We ran r²SCAN+rVV10 on C2H4 adsorbed on bare Ir(111) (coverage 0.98 per nm², intact) and found that its shortest C(adsorbate)-Ir(surface) bond length is 2.13 angstrom, its largest change in C–C bond distance upon adsorption is 0.168 angstrom and its largest C-H bond length change upon adsorption is 0.008 angstrom.